Calculated properties

r²SCAN gives KCuV2O6 (C2/c, No. 15) a total magnetic moment per atom of 0.00 μ_B/atom.
HSE gives LiIrCdH6 (F-43m, No. 216) a calculated bandgap of 4.43 eV.
r²SCAN gives Li2AlRhS4 (P-3m1) an enthalpy of formation of -1.18 eV/atom.
HSE predicts that Lu2MgZrO6 (P2_1/c, No. 14) has a calculated minimum vertical gap between the valence and conduction bands of 6.62 eV and a ρ of 7.82 g/cm^3.
r²SCAN gives Sr2Pt13Au4 (C2/m, No. 12) a total magnetic moment per atom of 0.00 μ_B/atom.
r2SCAN+rVV10 gives TlCrS2 (P-3m1, No. 164) a total magnetic moment per atom of 0.00 μ_B/atom. Experimentally, TlCrS2 (phase not stated) has a saturation moment per atom of 0.497 μB (powder, 3 K).
r2SCAN+D4 predicts that HfMoO4(TeO3) (R3, No. 146) has a ρ of 4.64 g/cm^3 and an E_compound − E_competing phases of 44 meV atom⁻¹.
r²SCAN gives TaZn3 (Pm-3m) a total magnetic moment per atom of 0.00 μ_B/atom.